Calculated properties

SnF<sub>3</sub>(111) [Fm-3m] on a MoS<sub>2</sub>(0001) [P6<sub>3</sub>/mmc] substrate
functional: r²SCAN+rVV10
work of separation: 0.168 J/m^2
shortest interfacial contact distance: 3.10 angstrom
interface dipole: 0.265 eV

IrF<sub>3</sub>(01-12) [R-3c] on a GaN(10-10) [P6<sub>3</sub>mc] substrate
functional: r²SCAN+rVV10
work of separation: 1.64 J/m^2
shortest interfacial contact distance: 1.86 angstrom
interface dipole: 2.24 eV

KHoS<sub>2</sub>(10-14) [R-3m] on a MoSe<sub>2</sub>(0001) [P6<sub>3</sub>/mmc] substrate
functional: r²SCAN+rVV10
work of separation: 0.334 J/m^2
shortest interfacial contact distance: 3.44 angstrom
interface dipole: -0.248 eV

V<sub>3</sub>Sn(110) [Pm-3n] on a Cu(110) [Fm-3m] substrate, lattice match 2
functional: r²SCAN+rVV10
work of separation: 4.25 J/m^2
shortest interfacial contact distance: 2.30 angstrom
contact potential across the interface: -0.622 eV

P-6m2 WC(10-10) on P4/nmm BaHI(001)
functional: r²SCAN+rVV10
remark: this method failed a lab check: work of separation
work of separation: 0.287 J/m^2

NiTe<sub>2</sub>(0001) [P-3m1] on a PtSi(011) [Pnma] substrate
functional: r²SCAN+rVV10
work of separation: 1.14 J/m^2
shortest interfacial contact distance: 2.56 angstrom
contact potential across the interface: -0.404 eV

Fm-3m Pt(100) on F-43m ZnTe(100)
functional: r²SCAN+rVV10
remark: this method failed a lab check: work of separation
work of separation: 2.71 J/m^2

P-3m1 La2O2S(0001) on R-3m RbHoSe2(0001), fit 2
functional: r²SCAN+rVV10
work of separation: 0.251 J/m^2
shortest interfacial contact distance: 3.17 angstrom
interface dipole: 0.921 eV